{"formula": "Ba2SrAg6", "sg": "No. 162", "xc": "r²SCAN", "density of states within about 0.4 eV of the Fermi level [states/eV per atom]": 0.391}
{"formula": "Ga6Al2As7Sb", "sg": "No. 25", "xc": "DD-PBE0", "calculated widest gap near the Fermi level [eV]": 1.049, "calculated gap between filled and empty levels [eV]": 1.049}
{"formula": "SnSi8C", "sg": "No. 8", "xc": "GFN1-xTB (tight binding)", "shear modulus (Hill average) [GPa]": 40.79, "Young's modulus (Hill average) [GPa]": 106.8, "Poisson's ratio (Hill average)": 0.309, "Vickers hardness (empirical estimate) [GPa]": 6.159, "longitudinal speed of sound in a polycrystal [km/s]": 7.083, "transverse speed of sound in a polycrystal [km/s]": 3.720}
{"formula": "CoPd2", "sg": "No. 139", "case": "neutral palladium on the cobalt site, 27 atoms per supercell", "xc": "PBEsol", "density of states within about 0.4 eV of the Fermi level [states/eV per atom]": 1.086, "spin polarisation near the Fermi level [%]": -59.15, "net spin moment of the cell [μB]": 22.96, "largest spin moment on one atom [μB]": 2.074}
{"formula": "9R-BaRuO3", "sg": "R-3m", "case": "Sb substituting for Ru (site 1 of 2), 1 in 6", "xc": "r2SCAN+SOC", "density of states within about 0.4 eV of the Fermi level [states/eV per atom]": 0.512}
{"formula": "Pb5SnS5Se", "sg": "No. 6", "case": "neutral lead-site vacancy (site 5 of 5), vs. pure elements, 24 atoms/cell", "xc": "r²SCAN", "formation energy [eV]": 2.16}
{"formula": "Mo2SSe2Te", "sg": "No. 187", "case": "neutral sulfur-site vacancy, 36 atoms per supercell", "xc": "r2SCAN+rVV10", "remark": "doubtful: the moment doesn't fit the electron count, so bands are partly filled on this k-mesh", "net spin moment of the cell [μB]": 2.125, "largest spin moment on one atom [μB]": 0.490}
{"formula": "Pd6SnTe2(100)", "sg": "No. 107", "case": "8.0 Å slab", "xc": "PBEsol", "work function [eV]": 4.67}
{"formula": "MgHgZn2Se4", "sg": "No. 82", "xc": "HSE06", "density [g/cm³]": 5.490, "mean distance to the nearest neighbour [Å]": 2.510, "lattice constant a [Å]": 5.902, "lattice constant c [Å]": 11.66, "mean distance from Se to its 4 nearest neighbours [Å]": 2.548}
{"formula": "Cu2Sb2S5", "sg": "No. 12", "case": "two-dimensional (2D) nanosheet, 2-layer", "xc": "rVV10", "density of states within about 0.2 eV of the Fermi level [states/eV per atom]": 0.603}
{"formula": "Ag2GeSeTe2", "sg": "No. 8", "case": "bismuth dopant on a tellurium site, 1 of 12 replaced", "xc": "r2SCAN+D3(BJ)", "calculated gap between filled and empty levels [eV]": 0.000}
{"formula": "Hf2ZrCoCu2Al3", "sg": "No. 38", "xc": "r²SCAN", "formation energy [eV per atom]": -0.50}
{"formula": "Y2Ni3Cu", "sg": "P63/mmc", "case": "(10-10) surface, 8.8 Å film", "xc": "PBEsol", "density of states within about 0.2 eV of the Fermi level [states/eV per atom]": 0.718}
{"formula": "Sr2SnO4", "sg": "No. 138", "case": "gold dopant on a tin site, 1 of 4 replaced", "xc": "TASK", "net spin moment of the cell [μB]": 1.006, "largest spin moment on one atom [μB]": 0.403}
{"formula": "SrCaCr2O8", "sg": "No. 119", "case": "neutral chromium-site vacancy (site 1 of 2), 36 atoms per supercell", "xc": "optPBE-vdW", "calculated widest gap near the Fermi level [eV]": 1.486, "calculated gap between filled and empty levels [eV]": 1.486}
{"formula": "stannite Cu2CdGeSe4", "sg": "No. 121", "xc": "HSE06", "remark": "doubtful", "calculated widest gap near the Fermi level [eV]": 0.848, "measured": "band gap = 1.2 eV (α, stannite type)"}
{"formula": "PdSiS3", "sg": "C2/m", "case": "Bi substituting for Pd, 1 in 6", "xc": "LDA", "remark": "doubtful", "net spin moment of the cell [μB]": 0.000, "largest spin moment on one atom [μB]": 0.000}
{"formula": "Ti4CoAl3(010)", "sg": "No. 8", "case": "7.5 Å slab", "xc": "HISS", "work function [eV]": 3.61}
{"formula": "Sr2AuSb(110)", "sg": "No. 225", "case": "5.5 Å slab", "xc": "r²SCAN", "surface energy [J/m²]": 0.55}
{"formula": "Sr2Au4Ge3As", "sg": "No. 115", "case": "neutral germanium-site vacancy (4-fold site), vs. pure elements, 30 atoms/cell", "xc": "r²SCAN", "formation energy [eV]": -0.07}
{"formula": "tetragonal VIr", "case": "arsenic dopant on an iridium site, 1 of 16 replaced", "xc": "MS-PBEl", "density of states within about 0.4 eV of the Fermi level [states/eV per atom]": 0.935}
{"formula": "Bi2Se3O10", "sg": "No. 15", "case": "tellurium dopant on a bismuth site, 1 of 4 replaced", "xc": "LAK", "net spin moment of the cell [μB]": 1, "largest spin moment on one atom [μB]": 0.454}
{"formula": "La2MoO6", "sg": "No. 14", "case": "niobium dopant on a molybdenum site, 1 of 4 replaced", "xc": "r2SCAN+rVV10", "substitution energy [eV]": -0.31}
{"formula": "Heusler TiCo2Al", "sg": "Fm-3m", "case": "W substituting for Ti, 12.5% W", "xc": "LDA (VWN)", "density of states within about 0.4 eV of the Fermi level [states/eV per atom]": 0.741, "spin polarisation near the Fermi level [%]": 17.83, "net spin moment of the cell [μB]": 7.955, "largest spin moment on one atom [μB]": 0.557}
{"formula": "Ca3GeS4", "sg": "No. 25", "case": "phosphorus dopant on a sulfur site (next to 2 Ca and 4 Ge), 1 of 16 replaced", "xc": "HSE06", "calculated widest gap near the Fermi level [eV]": 1.850, "calculated gap between filled and empty levels [eV]": 0.000}
{"formula": "NaCaP(110)", "sg": "No. 216", "case": "19.0 Å slab", "xc": "TASK", "calculated band gap [eV]": 2.68}
{"formula": "PdNi2", "sg": "Immm", "case": "Pt substituting for Ni, 10% Pt", "xc": "PBEsol", "density of states within about 0.4 eV of the Fermi level [states/eV per atom]": 1.486, "spin polarisation near the Fermi level [%]": -58.52, "net spin moment of the cell [μB]": 8.25, "largest spin moment on one atom [μB]": 0.761}
{"formula": "YPdAl", "sg": "Pnma", "xc": "HSE06", "density of states within about 0.4 eV of the Fermi level [states/eV per atom]": 0.387}
{"formula": "Na2CdTiO4(100)", "sg": "No. 82", "case": "10.2 Å slab", "xc": "HSE06", "mean distance to the nearest neighbour [Å]": 1.952, "distance between the film's outermost nuclei [Å]": 9.406, "shortest distance between two atoms [Å]": 1.726}
{"formula": "KV2Br3Cl3", "sg": "No. 8", "xc": "PBEsol", "formation energy [eV per atom]": -1.35}
{"formula": "Co3Al4(11-20)", "sg": "No. 160", "case": "4.1 Å slab", "xc": "r²SCAN", "remark": "doubtful", "surface energy [J/m²]": 1.60}
{"formula": "MoGe2(11-20)", "sg": "No. 180", "case": "8.8 Å slab", "xc": "AM05", "work function [eV]": 4.14}